Computed values

compound, space group, case, method, calculated Eg [eV]
AgInLa₂S₂Se₃, "Cmc2₁, orthorhombic", -, r²SCAN+rVV10, 0.57
BiBrPbTe₂, "P6₃mc, hexagonal", start: r²SCAN, GW (G₀W₀@r²SCAN), 1.87